Calculated properties

DFT-r2SCAN run on Ca2Pd2Sn (Fdd2) finished: magnetic moment per atom = 0.0 μB/atom